{"formula": "the third transition state in the aqueous cleavage of the Ge-O bond of Ge(OH)F2-OSiH3 (a cluster model of SiGe's oxide) by HCl", "case": "3 further explicit waters, etchant at 1 mol/L, its parts already together, associative path; at this point: 2 H transfers", "xc": "B3LYP-D4/C-PCM", "distance between the central Ge and the leaving O [Å]": 1.942, "magnitude of the imaginary frequency ν‡ [cm-1]": 517}
{"formula": "the second intermediate in the aqueous cleavage of the Ge-O bond of Ge(OGeH3)2(OH)-OGeH3 (a cluster model of GeO2) by HCl", "case": "3 further explicit waters, etchant at 1 mol/L, its parts already together, associative path; at this point: adduct", "xc": "B3LYP-D4/C-PCM", "distance between the central Ge and the leaving O [Å]": 1.985, "new-bond length d(Ge–Cl) [Å]": 2.358, "entering group–reaction centre–leaving group bond angle [°]": 177}